Calculated properties

## polar orthorhombic (Pca21) Hf0.5Zr0.5O2 with Sr on 3.12% of the cation sites and Ta on 6.25% of the cation sites, stress-free, one quasi-random Zr15Hf14Ta2SrO64 cell
r2SCAN+rVV10 results
remark: not checked against measurements
unit-cell parameter a: 5.260 Å
b-axis length: 5.047 Å
c lattice parameter: 5.073 Å

## zincblende ZnO with 16.7% Co cation substitution, zero external stress, random alloy modelled by one Zn₄₀Co₈O₄₈ SQS
LDA results
remark: not checked against measurements; an electronic state is unsure
unit-cell parameter a: 4.477 Å

## rutile TiO₂ supercell (16 formula units) with 2 Ga and 1 W substituting for Ti atoms, lowest-total-energy arrangement found, relaxed lattice and positions, Fmm2, b ≥ a in ideal rutile axes
PBEsol results
remark: not checked against measurements
cell parameter a: 4.601 Å
cell length b: 4.601 Å
unit cell parameter c: 2.943 Å
Vf.u.: 31.15 Å³
maximum lattice angle deviation from 90°: 0.4 degrees

## BaTiO₃ (perovskite, 8 f.u.) with Gd-for-Ba substitution (×2) and Ba vacancy (×1), stress-free P4mm structure, most stable ordering found, pseudocubic frame with a ≤ b ≤ c
LDA results
remark: not checked against measurements; functionals give different forms of the perovskite cell
cell parameter a: 3.844 Å
cell length b: 3.844 Å
unit cell parameter c: 4.065 Å
Vf.u.: 60.06 Å³
average bond angle at anions shared by neighboring octahedra: 163.2 degrees